DFT results

| Compound | Symmetry | System | Theory | Remark | Result |
|---|---|---|---|---|---|
| CdMgO2 | No. 129 | - | PBEsol+SOC | - | conduction-band effective mass 0.22 m₀ |
| Co8Fe | No. 139 | - | PET-OMat-S (machine-learned potential) | - | B0 175 GPa |
| Pt3RuZr2Si4 | No. 115 | - | MS-PBEl | - | heat of formation -0.96 eV/atom |
| Cd2Zn5S5Se2 | R3m | - | hybrid DFT (HSE06) | - | theoretical energy gap 2.43 eV |
| CdAl7Ir2Ba2 | No. 10 | - | hybrid DFT (HSE06) | - | density of electronic states g(E) within roughly 0.4 eV on either side of the Fermi level 0.352 states/eV per atom |
| K2NiCoH6 | P-3m1 | - | hybrid DFT (HSE06) | doubtful: the run may have ended in a false, metastable or unconverged electronic or spin state | heat of formation -0.24 eV/atom |
| MgZnO2 | Cm | +0.8% biaxial strain in the (001) plane | DFT (PBEsol) | doubtful | hole effective mass mh* harmonically averaged over directions 0.885 m₀ |
| W4Mn5 | No. 164 | - | DFT (PBEsol) | - | heat of formation 0.11 eV/atom |
| AgSmTe2 | No. 166 | - | rMS-RPBEl | - | theoretical energy gap 0.00 eV |
| Sn2VSe5Te | P3m1 | - | r²SCAN+rVV10 | - | density 5.905 g/cc; nearest-neighbor distance averaged over all atoms 2.681 Å; unit cell dimension a 3.781 Å; c 18.42 Å; ⟨d⟩ from the V site to its 6 NNs 2.570 Å |
| double perovskite TaLa2NaO6 | - | under biaxial strain of +2.4% in the (100) plane, other dimensions fixed | DFT (r2SCAN) | - | nearest-neighbor distance averaged over all atoms 2.122 Å; minimum first-shell coordination distance d_min of La 2.393 Å; first-shell La bond distance (max.) 2.882 Å |
| H5NCl2 | No. 44 | - | rev-vdW-DF2 | - | conduction-band effective mass 0.46 m₀ |